Simulation summary

Compound, Symmetry, System, Method, Result
CaSnCl4, C2/m, on the lattice of CaSnBr4, rVV10, min. optical phonon freq. at Γ (imag. as negative) 41.96 cm^-1
BaCaOS, "P63mc, No. 186", -, SevenNet-l3i5 (machine-learned potential), min. optical phonon freq. at Γ (imag. as negative) 41.84 cm^-1
hcp palladium, -, -, vdW-DF-cx, min. optical phonon freq. at Γ (imag. as negative) 71.38 cm^-1
Ca2BN2Cl, "R-3m, No. 166", -, r²SCAN, "min. optical phonon freq. at Γ (imag. as negative) 79.76 cm^-1; isotropic average of the lattice thermal conductivity tensor at 300 K 8.847 W m⁻¹ K⁻¹; κL (⊥ c, 300 K) 10.32 W m⁻¹ K⁻¹; κL,c(300 K) 5.905 W m⁻¹ K⁻¹; isotropic average of the lattice thermal conductivity tensor at 300 K in the absence of isotopic disorder 9.218 W m⁻¹ K⁻¹"
Ti3TaIn2, "P4/mmm, No. 123", at 5 GPa, MACE-MPA-0 (machine-learned potential), min. optical phonon freq. at Γ (imag. as negative) 88.06 cm^-1
Cd2Zn4S3Se3, "P3m1, No. 156", -, PET-OMAD-S (machine-learned potential), min. optical phonon freq. at Γ (imag. as negative) 28.11 cm^-1
NaLiCdO2, "P3m1, No. 156", -1.5% biaxial strain in the (11-20) plane, r2SCAN+D4, "min. optical phonon freq. at Γ (imag. as negative) 122.6 cm^-1; relative permittivity εr (electronic contribution, averaged over directions) 3.860; long-wavelength index of refraction (isotropic average) 1.965"
Al4PAs2Sb, "P-42m, No. 111", +1.2% uniaxial strain along [110], GGA-PBEsol, "min. optical phonon freq. at Γ (imag. as negative) 80.37 cm^-1; isotropic average of the lattice thermal conductivity tensor at 300 K 33.02 W m⁻¹ K⁻¹; κL (⊥ c, 300 K) 32.70 W m⁻¹ K⁻¹; κL,c(300 K) 33.68 W m⁻¹ K⁻¹; isotropic average of the lattice thermal conductivity tensor at 300 K in the absence of isotopic disorder 33.58 W m⁻¹ K⁻¹"
Th3Se3H3IBr2, Cm, -, HSE06+D3(BJ), min. optical phonon freq. at Γ (imag. as negative) 58.65 cm^-1
ordered Mg0.25Zn0.75S, "R3m, No. 160", on the lattice of MgZn3Se4, PET-MAD-S 1.6 (machine-learned potential), min. optical phonon freq. at Γ (imag. as negative) 55.82 cm^-1
ordered Cs2S0.5Se0.5, "R-3m, No. 166", -, PET-OMAD-S (machine-learned potential), min. optical phonon freq. at Γ (imag. as negative) 26.57 cm^-1
CaAg2, "Imma, No. 74", -, GGA-PBEsol, min. optical phonon freq. at Γ (imag. as negative) 56.93 cm^-1